DFT results

* the reactant complex of the gas-phase reaction Al(CH3)3 + SiF(OSiH3)3 → Al(CH3)2F + Si(CH3)(OSiH3)3, singlet; second reactant: a molecular model of a fluoride; surface modeled: silica: ωB97X-D3(BJ) r_Si–C (bond formed during the reaction) 3.39 angstrom, Mayer bond order of the Si–C bond formed in the reaction 0.04
* gaseous SiMe3(acac), acac: acetylacetonato: PBE0-D3(BJ) distance from the central Si to the ligand C atom 1.864 angstrom, minimum Si-O distance from the central atom to a ligand 1.683 angstrom, r_max(Si–O), central atom to ligand 5.514 angstrom, intrinsic atomic orbital charge on the central Si 1.38 e, q(Si) of the central atom from Bader analysis 2.96 e
* gaseous SiMe3(SH): PBE0-D3(BJ) distance from the central Si to the ligand C atom 1.867 angstrom, distance from the central Si to the ligand S atom 2.159 angstrom, intrinsic atomic orbital charge on the central Si 1.12 e, q(Si) of the central atom from Bader analysis 2.81 e
* the product complex of the gas-phase ligand exchange Ga(CH3)3 + SiH2I2 → Ga(CH3)2I + SiH2ICH3, singlet: ωB97X-D3(BJ) r_Si–C (bond formed during the reaction) 1.85 angstrom, Mayer bond order of the Si–C bond formed in the reaction 1.15
* exit-channel complex of the gas-phase Al(CH3)2Cl + SiCl4 → Al(CH3)Cl2 + SiCl3CH3 ligand exchange, calculated as a singlet: ωB97X-D3(BJ) r_Si–C (bond formed during the reaction) 1.83 angstrom, Mayer bond order of the Si–C bond formed in the reaction 1.21
* first transition state in the aqueous cleavage of the Si-C bond of Si(OSiH3)2(OH)-CH3 (a cluster model of a low-k organosilicate) by HF2⁻, 3 further explicit waters, etchant at 1 mol/L, associative path; at this point: Si-F forms and H transfer: B3LYP-D4/C-PCM internuclear distance of the scissile Si–C bond to the leaving group 1.843 angstrom, imaginary frequency (absolute value) 131 cm^-1, Si···F distance for the bond being formed 2.427 angstrom, entering group–reaction centre–leaving group angle 87 °
* transition state of the gas-phase ligand exchange Pt(MeCp)(CH3)3 + Si2H6 → PtH(MeCp)(CH3)2 + CH3SiH2SiH3, on the singlet surface: ωB97X-D3(BJ) incipient Si–C bond distance 3.09 angstrom, MBO of the forming Si–C bond 0.05
* the second transition state in the aqueous cleavage of the Si-C bond of Si(OH)3-CH2SiH3 (a cluster model of SiC or SiCO) by F⁻, 3 further explicit waters, etchant at 1 mol/L, associative path; at this point: Si-C breaks and H transfer: B3LYP-D4/C-PCM internuclear distance of the scissile Si–C bond to the leaving group 2.790 angstrom, imaginary frequency (absolute value) 291 cm^-1